We ran G0W0@r²SCAN (with r²SCAN's spin-orbit coupling added) on CsMg2BiH2 (space group P-3m1) and found that its minimum vertical band gap from one-shot GW with spin-orbit coupling is 2.05 eV and its computed difference between the direct and fundamental band gaps (G0W0+SOC) is 0.09 eV.